{"formula": "hydroxylated (-111) face of monoclinic-phase HfO2 bearing 2.3 terminal and 2.3 bridging OH groups per square nanometer", "case": "N atom (in C6H18HfN3; bonded to 2 C and Hf, and to Hf of the surface; one of 2 alike) of the adsorbed product of the step O-H* + HfCp(NMe2)3 → O-Hf(NMe2)3* + CpH, surface coverage 0.76 nm⁻²", "xc": "PBEsol ΔSCF on r2SCAN+rVV10 geometries", "remark": "not checked against measurements; the product may have lower forms", "N 1s core-level shift (CLS) vs. N bonded to 2 C and Hf in gas-phase CpHf(NMe2)3, averaged over 3 such atoms [eV]": 0.15}
{"formula": "amorphous multicomponent oxide with In, Ga and Zn cations in a mole ratio of 2:3:1", "case": "Ga atom (neighbours O at 1.82, 1.83, 1.85 and 1.93 Å; nearest metal In at 3.03 Å; 2.91 Å from the defect) at interstitial H (charge +1; as a hydroxyl; nearest metals Ga at 2.4 Å, Ga at 2.5 Å, Ga at 2.9 Å, Ga at 2.9 Å and In at 3.4 Å)", "xc": "r²SCAN", "remark": "such values missed their lab check; a learned potential made the glass", "⁷¹Ga C_Q [MHz]": 19.2, "η (EFG)": 0.18}
{"formula": "InGaZnO4", "sg": "#10", "case": "gallium-site iridium, Ga and Zn ordered in rows, charge 0, spin 1, about Cs symmetry, nucleus: Ir with 5 O at 2.02 to 2.10 Å, part of the defect and with the most spin", "xc": "DD-PBE0 on HSE06 geometries", "remark": "transition-metal guests' couplings missed their lab check; much of the isotropic part may be the PAW potential's error; the PAW potential made test molecules' isotropic parts too large; the orbital term is left out, and may be large; the isotropic part lacks core polarization", "¹⁹³Ir isotropic hyperfine parameter a [MHz]": -65.2}
{"formula": "the gas-phase protolysis Zr(N(CH3)2)4 + CH3OH → Zr(N(CH3)2)3(CH3O) + HN(CH3)2", "xc": "ωB97X-D3(BJ)", "molar reaction entropy ΔrS at T = 298 K and p = 1 bar [J/(mol K)]": 16.3, "zero-point energy difference (products minus reactants) [kJ/mol]": 3.5}
{"formula": "isolated slab with 6 metal-atom layers built from bulk ferroelectric Pca21 ZrO2 in the (111) orientation", "case": "polarization along c, 1 OH⁻ added on the face P points toward and 1 H⁺ on the face it points away from, 2 Y replacing Zr with 1 O vacancy per 46 Å² cell, dopants in the middle of the film", "xc": "r2SCAN on r2SCAN+rVV10 geometries", "remark": "not checked against measurements; sensitive to the arrangement of H; its sign can depend on which middle layer the dopants took", "Δ[E_vac(+P face) − E_vac(−P face)] on doping [eV]": 0.59}
{"formula": "amorphous Al2O3 on an amorphous SiO2 substrate", "case": "O vacancy (charge 0; 0.5 Å into the amorphous Al2O3 from the interface; nearest its centre are Al at 1.4 Å, Al at 1.5 Å and O at 2.1 Å) in a stack", "xc": "PBEsol on HSE06 geometries", "remark": "atoms' shifts narrowly missed their lab check; one small model of the interface", "defect-induced Al 2p core-level binding-energy shift without final-state effects, for an individual atom 1.4 Å from the defect centre [eV]": 0.04, "defect-induced Al 2p core-level binding-energy shift without final-state effects, for an individual atom 1.5 Å from the defect centre [eV]": -0.62, "defect-induced O 1s core-level binding-energy shift without final-state effects, for an individual atom 2.1 Å from the defect centre [eV]": -0.17, "defect-induced O 1s core-level binding-energy shift without final-state effects, for an individual atom 2.3 Å from the defect centre [eV]": -0.14, "defect-induced O 1s core-level binding-energy shift without final-state effects, for an individual atom 2.6 Å from the defect centre [eV]": 1.42, "defect-induced Al 2p XPS binding energy shift in the initial-state approximation for the one atom of the lower-valued of 2 types located 2.7 Å from the center of the defect [eV]": -0.12}
{"formula": "rock salt GaN with Li on 2.08% of the cation sites and Si on 4.17% of the cation sites", "case": "stress-free, one quasi-random Ga45Si2LiN48 cell", "xc": "HSE06 on r2SCAN+rVV10 geometries", "remark": "not checked against measurements", "VBM relative to wurtzite, aligned at the anions [eV]": -0.30, "lowest unoccupied level relative to that of the wurtzite phase, aligned at the anions [eV]": -1.19}
{"formula": "amorphous In-Ga-Zn oxide (In:Ga:Zn = 1:1:4)", "case": "O atom (neighbours Ga at 1.82 Å (which has 4 O), Zn at 1.90 Å (3 O), Zn at 1.95 Å (4 O); 3.13 Å from the defect) at an O vacancy (charge 0; the missing O was bonded to 3 Zn; nearest metals Zn at 1.6 Å, Zn at 1.7 Å, Zn at 2.1 Å, Zn at 3.0 Å and Zn at 3.0 Å), 1 eV broadening, energy scale calibrated to ZnO's measured peak", "xc": "r2SCAN with a full core hole", "remark": "not checked against measurements; a learned potential made the glass", "cross section at the 1st of 3 maxima in the O K-edge NEXAFS spectrum [Mb]": 0.96, "cross section at the 2nd of 3 maxima in the O K-edge NEXAFS [Mb]": 0.58, "σ_abs at the 3rd of 3 O K-edge peaks [Mb]": 0.56}
{"formula": "rutile (TiO2)", "case": "titanium-site chromium, μ_tot(q = +2) = 0 μB, μ_tot(q = +1) = 1 μB", "xc": "DD-r2SCAN", "remark": "a lower electronic state was found; depends on the cell's size; such values missed their lab check", "vertical transition energy for radiative electron capture, initial charge state +2 [eV]": 1.86}
{"formula": "heavily germanium-doped AlAs (F-43m, 1.4×10²¹ dopant atoms/cm³ on 6.25% of the aluminum sites)", "case": "neutral dopants in a periodic supercell, undoped r2SCAN lattice parameters, without SOC", "xc": "HSE06 on r2SCAN geometries", "remark": "not checked against measurements; one dopant per cell can't show mixed charge states", "number of mobile carriers per dopant in the bands of the host": 0.00}
{"formula": "bare GaN(10-10)", "case": "N atom (in H3N2; bonded to H and N, and to Ga of the surface) of the adsorbed product of the step N2H4 → NHNH2* + H* (N2H4 dissociates at a bond to H), coverage 1.01 per nm²", "xc": "PBEsol ΔSCF on r2SCAN+rVV10 geometries", "remark": "its lab check passed, but had no case like this; the product may have lower forms", "N 1s BE (vs. E_vac of the adsorbate-free surface, one-point calibration to experiment) [eV]": 403.84, "N 1s binding energy shift relative to the substrate peak [eV]": 1.76}
{"formula": "sulfur interstitial in the subsurface region of Cu(100)", "case": "1.7 S atoms/nm², lowest-energy site 2.15–4.3 Å below the surface", "xc": "rev-vdW-DF2", "Δz of S from the topmost clean-surface atoms (positive outward) [Å]": -3.82, "shortest d(S–Cu) [Å]": 2.09, "q_Bader(S) [e]": -0.64}
{"formula": "diamond cubic Si", "sg": "#227", "case": "carbon in an interstitial position, μ_tot(q = 0) = 0 μB, μ_tot(q = -1) = 1 μB", "xc": "HISS", "remark": "such values missed their lab check", "reorganization energy in charge state 0, from the optimized geometry of charge state -1 [eV]": 0.18, "dimensionless Huang–Rhys coupling constant S for the defect relaxing in charge state 0 from its charge -1 geometry": 7.1, "energy of the effective phonon mode at charge 0, 1D configuration coordinate for the 0/-1 transition [meV]": 25, "reorganization energy in charge state -1, from the optimized geometry of charge state 0 [eV]": 0.07, "dimensionless Huang–Rhys coupling constant S for the defect relaxing in charge state -1 from its charge 0 geometry": 3.3, "energy of the effective phonon mode at charge -1, 1D configuration coordinate for the 0/-1 transition [meV]": 21}
{"formula": "rupture of the Si–N linkage upon HF2⁻ attack on SiF3–N(SiH3)2 (a molecular model of silicon nitride) in aqueous media", "case": "plus 6 explicit H2O, etchant conc. 1 M, proceeding associatively", "xc": "LC-ωPBE-D3(BJ)/SMD//B3LYP-D4", "remark": "this method missed its lab check; rough, as its top isn't a saddle; ωB97M-V's Si-N barriers are far below those from measured etch rates", "largest free energy barrier at 25 °C measured from the reactants or any preceding minimum [kJ/mol]": 39.0, "per-bond log10 TST rate (rate in s⁻¹) for 1 M etchant at T = 25 °C": 6.0}
{"formula": "a-Ga-Zn-O (cation ratio Ga:Zn = 2:1)", "case": "O atom (neighbours Ga at 1.84 Å (which has 3 O), Zn at 1.86 Å (3 O), Zn at 1.93 Å (4 O); 2.34 Å from the defect) at an O vacancy (charge 0; the missing O was bonded to 2 Ga and 1 Zn; nearest metals Ga at 1.5 Å, Ga at 1.6 Å, Zn at 2.4 Å, Zn at 3.1 Å and Ga at 3.2 Å), spectral broadening 1 eV, measured ZnO peak used as the energy calibration standard", "xc": "r2SCAN with a full core hole", "remark": "not checked against measurements; a learned potential made the glass", "cross section at the 1st of 4 maxima in the O K-edge NEXAFS spectrum [Mb]": 0.82, "cross section at the 2nd of 4 maxima in the O K-edge NEXAFS [Mb]": 0.88, "σ_abs at the 3rd of 4 O K-edge peaks [Mb]": 0.91, "σ_peak (O K-edge, peak 4 of 4) [Mb]": 0.53}
{"formula": "Sr-doped rock-salt CaO (4 Sr replacing Ca in 16 formula units)", "case": "one quasi-random cell, stress-free, space group Fmm2", "xc": "HSE06 on r2SCAN+rVV10 geometries", "remark": "not checked against measurements", "calculated band-gap energy [eV]": 5.10}
{"formula": "amorphous multicomponent oxide with In, Ga and Zn cations in a mole ratio of 2:1:2", "case": "O atom (bonded to 1 In and 2 Zn; 3.40 Å from the defect) at an O vacancy (charge +2; the missing O was bonded to 2 In and 1 Ga; nearest metals Ga at 2.0 Å, In at 2.2 Å, In at 2.5 Å, Ga at 3.3 Å and Zn at 3.6 Å)", "xc": "r²SCAN", "remark": "not checked against measurements; a learned potential made the glass; includes a lasting rearrangement of the glass; without the cell's charged background, about 0.2 eV higher per unit of positive charge; with the core hole its sign may differ", "initial-state oxygen 1s core-electron binding energy minus its mean value in the film without defects [eV]": -0.73, "initial-state oxygen 1s core-electron binding energy minus that of the same atom without the defect [eV]": 0.04}
{"formula": "zinc-blende InP", "sg": "#216", "case": "complex of indium-site magnesium and phosphorus-site nitrogen, charge -1, atom: In with 1 N at 2.23 Å and 3 P at 2.59 to 2.60 Å, 2.2 Å from the defect", "xc": "r²SCAN", "ground-state partial charge on indium from Bader analysis [e]": 0.96, "defect-induced change in the Bader charge on indium [e]": 0.14}
{"formula": "β-Si3N4(0001) with 6.0 Si-H and 6.0 NH per nm²", "case": "etch step (*N)2(*NH)SiH + HF(g) + H2O(g) → (*N)2SiHF···*NH2 + H2O(g) (HF adding across the Si-N back bond (to *NH), with H2O as the proton's relay), 1.50 nm² cell", "xc": "r2SCAN+rVV10", "remark": "not checked against measurements", "E_coads (both molecules before reaction, negative when bound) [eV]": -1.05, "reaction energy from separated reactants to separated products [eV]": -0.01, "ΔE (separated reactants → adsorbed products) [eV]": -0.44, "E_des of the gaseous product [eV]": 0.43}
{"formula": "F_O in amorphous In-Ga-Zn-O (In:Ga:Zn = 3:1:2)", "case": "O site, d(In–O) = 2.09, 2.10, 2.15 Å in the defect-free cell", "xc": "HSE", "remark": "a learned potential made the glass; not checked against measurements; one site in one model", "Fermi level, counted upwards from the conduction band minimum, at which the ion takes two electrons and parts into a neutral O vacancy and a distant ion (charge +1) [eV]": 0.78}
{"formula": "first transition state in the aqueous oxidation of the Si-C bond of Si(OH)2F-CH3 (a cluster model of a low-k organosilicate) by H2SO5", "case": "3 further explicit waters, etchant at 1 mol/L, its parts already together, multistep oxidation; at this point: Si-O forms and 2 H transfers", "xc": "B3LYP-D4/C-PCM", "r(Si–C_leaving) [Å]": 1.849, "magnitude of the imaginary vibrational frequency [cm^-1]": 309, "d(Si–O) of the forming bond [Å]": 2.077, "∠(forming bond, bond to LG) [degrees]": 85}
{"formula": "substitutional Ti at a site 2.3 Å below the Ru(10-11) surface", "xc": "RPBE on rescaled rev-vdW-DF2 geometries", "remark": "the same calculation in rev-vdW-DF2 missed its lab check on pure metals", "reaction energy ΔE for host + Ti(s) → Ti-substituted host + Ru(s) [eV]": -1.30, "impurity segregation energy, E(this site) − E(same site type 4.4 Å deep) [eV]": -0.26}
{"formula": "ZrO2:Eu (Pca2₁, 12.5% cation-site substitution, 3.12% of O sites vacant for charge balance)", "case": "stress-free, one Zr28Eu4O62 SQS, monodomain, 1 = long axis, 3 = polarization direction with fluorite as the nonpolar reference", "xc": "LDA", "remark": "not checked against measurements; a more distorted form of the stress-free polar phase is lower", "d31 [pm/V]": 23.5, "d32 [pm/V]": -9.0, "d15 [pm/V]": 3.7, "d24 [pm/V]": 16.6}
{"formula": "Rh", "sg": "#225", "case": "H adatom on the (111) surface, H in an hcp site at the close-packed B-type step (triangular microfacet) of unreconstructed vicinal (332), coordinated to 1 step-edge Rh and 2 terrace Rh, terrace width 12.3 Å, one H per 8.0 Å of step", "xc": "r2SCAN+rVV10 on rescaled PBEsol geometries", "remark": "not checked against measurements; run without spin, though the metal is nearly magnetic", "E − E(most stable terrace site) [eV]": 0.09}
{"formula": "gaseous GeH3(OMe)", "case": "name: methoxygermane", "xc": "binary-encounter-Bethe (BEB) theory on G0W0 levels//ωB97X-D3(BJ)", "remark": "not checked against measurements", "total EI cross section (12 eV) [Å²]": 0.174, "total EI cross section (15 eV) [Å²]": 1.10, "total EI cross section (20 eV) [Å²]": 3.24, "total EI cross section (30 eV) [Å²]": 6.37, "total EI cross section (50 eV) [Å²]": 8.83, "total EI cross section (70 eV) [Å²]": 9.31}
{"formula": "thermal ALD of ZrAl3 on Al-terminated D023-ZrAl3(110) from Zr(N(CH3)2)3Cp, then Al(CH3)3", "case": "doses: 10 Pa for 2 s then 100 Pa for 10 s, with 5 s purges", "xc": "a mean-field microkinetic model on optB88-vdW//rev-vdW-DF2 (worse than guessing on published processes)", "remark": "this model missed its lab check; the model has no sink for the precursor's carbon, so any that stays limits growth; no growth of ZrAl3, with solid ZrN favoured; that may be false, as this functional puts deposition too far uphill", "net Al GPC at 100 °C [atoms/nm²]": 0.00, "net Zr GPC at 100 °C [atoms/nm²]": 0.00}
{"formula": "*NH3 → *NH2 + *H on CH2CHCH2*-precovered Ir(111), 2.9 CH2CHCH2* nm⁻²", "case": "1.03 nm² of surface per periodic cell", "xc": "r2SCAN+rVV10//rev-vdW-DF2", "remark": "not checked against measurements", "ΔrE for separately adsorbed species [eV]": -0.09}
{"formula": "a-In-Ga-O (cation ratio In:Ga = 1:1)", "case": "O atom (neighbours Ga at 1.82 Å (which has 4 O), Ga at 2.01 Å (5 O), In at 2.16 Å (6 O), In at 2.20 Å (7 O)), pristine, quenched model 8, 1 eV broadening, energies calibrated against the measured ZnO peak", "xc": "r2SCAN with a full core hole", "remark": "not checked against measurements; a learned potential made the glass", "cross section at the 1st of 2 maxima in the O K-edge NEXAFS spectrum [Mb]": 1.45, "cross section at the 2nd of 2 maxima in the O K-edge NEXAFS [Mb]": 0.76}
{"formula": "SiC", "sg": "#216", "case": "interstitial F at the perfect screw dislocation, Burgers vector 1/2⟨110⟩, line along ⟨110⟩, core structure: glide set, reconstructed with a double period, one defect per 12.3 Å of line", "xc": "HSE06 on r2SCAN geometries", "remark": "not checked against measurements", "lowest-formation-energy charge state in the dislocation core, EF at midgap [e]": 1, "thermodynamically stable defect charge state in bulk, midgap Fermi level [e]": 1, "ε(+1/-1) − E_VBM in the bulk [eV]": 1.15}
{"formula": "VSi2", "sg": "#180", "case": "oxygen in an interstitial position, another low-energy site, O with 2 Si and 2 V neighbors, 1.66 Å from the nearest ideal Si lattice position", "xc": "r2SCAN+rVV10 on rescaled r2SCAN geometries", "remark": "not checked against measurements", "ΔE without ZPE vs. the lowest-energy r2SCAN site (O next to 2 Si and 2 V) [eV]": 0.12}
{"formula": "α-cristobalite SiO2(101) with 4.9 single silanols per nm²", "case": "those unreacted O-H bonds that were held in place (6 per cell) around the step O-Hf(C5H5)(NMe2)(OH)* + H2O → O-Hf(C5H5)(OH)2* + HNMe2 (earlier: HfCp(NMe2)3 binds at O-H and loses NMe2 as HNMe2, then H2O replaces the grafted group's NMe2 with OH, releasing HNMe2), 1.6 nm² cell", "xc": "finite-field PBEsol", "remark": "not checked against measurements; each bond is taken as a local mode", "integrated molar absorption coefficient summed over their IR stretching bands (before the step, field normal to the surface) [km/mol]": 279}
{"formula": "a-In-Zn-O (cation ratio In:Zn = 1:1)", "case": "O atom (bonded to 1 In and 3 Zn; 3.04 Å from the defect) at interstitial H (charge -1; as a hydroxyl; nearest metals In at 2.2 Å, Zn at 2.3 Å, Zn at 2.3 Å, Zn at 2.5 Å and Zn at 2.8 Å)", "xc": "r²SCAN", "remark": "such values missed their lab check; a learned potential made the glass; it may ionize in a larger cell; metals trap two of the electrons, and in HSE06 such forms are almost never as stable as charge +1", "C_Q(¹⁷O) [MHz]": 1.96, "η (EFG)": 0.51}